First-principles data

Within r²SCAN, Ti4Co6Rh2In3Ge (R-3m) is found to have an energy of formation of -0.42 eV/atom. Within HSE, RbTlBiF6 (P21/c) is found to have a calculated least direct gap of 2.39 eV and a calculated band gap with spin-orbit coupling of 2.41 eV.